{"compound": "a-SiO2 with 4.1 F atoms/nm²", "system": "etch step (*O)2SiF2 + CH3F(g) → (*O)SiF3 + *OCH3 (CH3F breaking the Si-O back bond), 1.45 nm² slab cell, reaction at the Si with starting bonds of 1.56 and 1.58 Å to F and 1.60 and 1.61 Å to O, of which the 1.61 Å one is cleaved", "method": "HSE06-D3(BJ)//r2SCAN+rVV10", "remark": "not checked against measurements; one patch of a glass that a learned potential made; one site of one small amorphous model; the surface is metastable, as it has a lower form", "adsorption energy before reaction (negative if bound) [eV]": -0.30, "reaction energy (from the separated reactants to the product) [eV]": -0.25}
{"compound": "hydroxylated bixbyite In2O3(111) with 3.4×10¹⁴ cm⁻² bridging OH groups", "system": "reaction O-H* + Hf(NEtMe)4 → O-Hf(NEtMe)3* + HNEtMe (first ligand exchange), 1.78 nm² surface cell", "method": "RPBE//r2SCAN+rVV10", "remark": "not checked against measurements", "adsorption energy before reaction (negative if bound) [eV]": 1.05, "reaction energy (from the separated reactants to the separated products) [eV]": 0.69, "reaction energy (from the separated reactants to the separated products, at the best site found) [eV]": -0.32, "reaction energy (from the separated reactants to the adsorbed products, before desorption) [eV]": 0.72, "desorption energy of the gaseous product [eV]": -0.03}
{"compound": "Zr-doped ZnO (P63mc, 1.39% of Zn sites substituted, 5.9×10²⁰ cm⁻³)", "system": "periodic charge-neutral doping, pristine r2SCAN lattice constants, SOC not included", "method": "LAK on r2SCAN geometries", "remark": "the same calculation in HSE06 missed its lab check", "Fermi level above the valence band edge [eV]": 2.624, "rise of the absorption edge [eV]": 1.299, "optical effective mass of the electrons [m_e]": 0.473, "unscreened plasma energy [eV]": 1.85}
{"compound": "gaseous Ni(iPr-amd)", "system": "name: (N,N'-diisopropylacetamidinato)nickel", "method": "B2GP-PLYP-D3(BJ)//ωB97X-D3(BJ)", "remark": "not checked against measurements; lacks the spin-orbit correction", "adiabatic electron affinity (the anion is rearranged) [eV]": 0.36}
{"compound": "gaseous InCl(OiPr)", "system": "name: chloro(isopropoxo)indium", "method": "ωB97X-D3(BJ)", "Hirshfeld charge on the In atom [e]": 0.50, "Hirshfeld charge on the Cl atom [e]": -0.29, "Hirshfeld charge on the isopropoxo ligand [e]": -0.22, "Hirshfeld spin population on the In atom": 0.63, "Hirshfeld spin population on the Cl atom": 0.14, "Hirshfeld spin population on the isopropoxo ligand": 0.23}
{"compound": "TaC", "space_group": "Fm-3m", "system": "randomly located carbon vacancy defects (V_C), defect-to-lattice-site ratio 12.0:100, corresponding to 24% of the carbon positions", "method": "GGA-PBEsol", "shortest distance from C to the nearest C [Å]": 3.03, "shortest distance from C to the nearest Ta [Å]": 2.11, "shortest distance from Ta to the nearest Ta [Å]": 2.99}
{"compound": "β-Si3N4(0001) with 6.0 NH2/nm² and 6.0 NH/nm²", "system": "band of the N-C stretch of CH3 bonded to N (the 3rd highest in wavenumber of 3 such; 2 modes per cell) at the reacting site after the step N-H* + Hf(NEtMe)4 → N-Hf(NEtMe)3* + HNEtMe, cell area 1.5 nm²", "method": "r2SCAN+rVV10", "remark": "such values missed their lab check in r2SCAN+rVV10; the product may have lower forms", "harmonic wavenumber of the band's lowest mode [cm-1]": 995, "harmonic wavenumber of the band's highest mode [cm-1]": 1006}
{"compound": "AlN", "system": "B–vacancy complex (B_Al–v_N), energetically preferred configuration in each charge state", "method": "r²SCAN", "remark": "not checked against measurements", "lowest principal value of the elastic dipole (positive if it expands the crystal) (charge -1, Fermi level at the valence band top) [eV]": -16.2, "middle principal value of the elastic dipole (positive if it expands the crystal) (charge -1, Fermi level at the valence band top) [eV]": -0.4, "highest principal value of the elastic dipole (positive if it expands the crystal) (charge -1, Fermi level at the valence band top) [eV]": 6.7}
{"compound": "amorphous Hf2Si2O5N2 network", "system": "reaction Si-N + NH3 → Si-NH2 + H-N of one molecule with one Si-N bond, at one 1.72 Å bond picked as typical, with the attacked Si bonded to 2 O and 2 N, and the leaving N to 3 Si at angles of 109° and 128° to the bond, with the molecule beside it, before it reacts", "method": "r2SCAN+rVV10", "remark": "a learned potential made the glass", "distance from the attacked Si to the leaving N [Å]": 1.76, "distance from the attacked Si to the molecule's N [Å]": 1.93, "distance from the molecule's N to the transferred H [Å]": 1.02, "distance from the leaving N to the transferred H [Å]": 2.73}
{"compound": "ZrO2 in the tetragonal P42/nmc phase", "system": "in-plane lattice fixed to the polar phase's (111) plane at +2% biaxial strain, most stable orientation of this phase", "method": "r2SCAN+rVV10", "volume per cation site [Å³]": 34.27, "mean in-plane stress (positive if tensile) [GPa]": 4.4}
{"compound": "EtI adsorbed on hydroxylated α-Al2O3(0001), with 15.3 bridging OH per nm²", "system": "molecular adsorption, coverage 0.73 nm⁻²", "method": "rev-vdW-DF2//r2SCAN+rVV10", "remark": "not checked against measurements", "adsorption energy (negative if bound) [eV]": -0.48}
{"compound": "amorphous 1:3:6 indium-gallium-zinc oxide", "system": "Zn atom (bonded to 4 O; 3.47 Å from the defect) at an O vacancy holding one H (charge +1; as H on metal; the missing O was bonded to 1 Ga and 3 Zn; nearest metals Zn at 1.8 Å, Zn at 1.9 Å, Zn at 2.3 Å, Ga at 2.8 Å and Zn at 3.3 Å)", "method": "r²SCAN", "remark": "such values missed their lab check; a learned potential made the glass", "quadrupole coupling C_Q of ⁶⁷Zn [MHz]": 19.4, "field-gradient asymmetry η": 0.89}
{"compound": "adsorbed Ta(NH2)Br2 on ε-TaN(10-11) (N termination)", "method": "rev-vdW-DF2", "net Bader charge on the adsorbate [e]": -0.23, "work function change on adsorption (one adsorbate per 1.12 nm²) [eV]": -0.27, "highest harmonic wavenumber of the adsorbate [cm-1]": 3412}
{"compound": "loss of one H atom from adsorbed CHNH2 to the surface, forming CNH2* and H*, on Si-terminated MoSi2(112) in the tetragonal phase", "method": "harmonic transition-state theory on rev-vdW-DF2", "remark": "this method missed its lab check on barriers; the surface itself rearranges", "log10 of the forward rate constant in s⁻¹ (200 °C)": 4.7, "log10 of the forward rate constant in s⁻¹ (300 °C)": 6.2, "log10 of the forward rate constant in s⁻¹ (400 °C)": 7.3}
{"compound": "gaseous Sn(vinyl)3", "system": "name: trivinyltin", "method": "ωB97M-V//ωB97X-D3(BJ)", "change in the cation's energy on relaxing from the neutral's geometry [eV]": -1.02, "change in the anion's energy on relaxing from the neutral's geometry [eV]": -0.63}
{"compound": "the first transition state in the aqueous cleavage of the Si-Cl bond of Si(SiH3)3-Cl (a cluster model of silicon after a halogen's etch) by NH3", "system": "3 further explicit waters, etchant at 1 mol/L, associative path; at this point: Si-N forms", "method": "B3LYP-D4/C-PCM", "Si-Cl distance (bond to the leaving group) [Å]": 2.168, "magnitude of the imaginary frequency [cm-1]": 95, "Si-N distance (forming bond) [Å]": 3.071, "angle between the forming bond and the bond to the leaving group [degrees]": 172}